Simulation summary

compound, space group, case, theory, result, expt.
rhombohedral Zr₂VWMn₄, R3̄m, -, PET-OMat-S (machine-learned potential), min. optical phonon freq. at Γ (imag. as negative) 148.9 cm⁻¹, -
monoclinic Ni₂ZrGeN₄, Cm, -, PBEsol, DOS within ~0.2 eV of EF 0.375 states/eV per atom, -
rhombohedral Al₄HfTaC₅, R3m, -, MACE-MPA-0 (machine-learned potential), min. optical phonon freq. at Γ (imag. as negative) 88.13 cm⁻¹, -
corundum-type indium oxide, -, -, PBEsol, formation enthalpy -1.66 eV atom⁻¹, "formation enthalpy -925.92 kJ/mol (α, 298 K)"
monoclinic PdNi₃Si₄, Pm, +1% uniaxial strain along [001], PBE, DOS within ~0.2 eV of EF 0.300 states/eV per atom, -
ZrTiSe₃Te, -, 2D slab, PBE, DOS within ~0.2 eV of EF 0.249 states/eV per atom, -
hexagonal Mg₁₄AlSb, P6̄m2, -, BLYP, DOS within ~0.4 eV of EF 0.403 states/eV per atom, -
cubic Mn₄Zn₃Pd, Im3̄m, -, MACE-MPA-0 (machine-learned potential), GH 34.58 GPa; Young's modulus (Voigt–Reuss–Hill average) 94.20 GPa; ν_VRH 0.362, -
In4NP2Sb, P-4m2, +4.5% shear strain between [001] and [100], PBE, ΔE vs. the undeformed cell 5.107 meV atom⁻¹; shearing stress 1.417 GPa, -
tetragonal V₃PdCu₃Mg, P4mm, -, PET-MAD-S 1.6 (machine-learned potential), bulk modulus B 126 GPa, -
Tl2Pb2CrO6, I4/mmm, -, PBE, DOS within ~0.4 eV of EF 0.395 states/eV per atom; spin polarization near the Fermi level 34.80 %, -
antiperovskite Ca₃SnO, Pm3̄m, -0.75% biaxial strain in the (001) plane, MACE-MPA-0+D3(BJ) (machine-learned potential), ΔE vs. the undeformed cell 0.925 meV atom⁻¹; mean biaxial stress (tension positive) -0.893 GPa, -